{"compound": "GeIn2PbTe2", "space_group": "Cm", "method": "r2SCAN+rVV10+SOC", "remark": "doubtful: it includes the strain energy of another functional's geometry", "energy of mixing from InGeTe and InPbTe in the R-3m structure [meV/atom]": 6.069}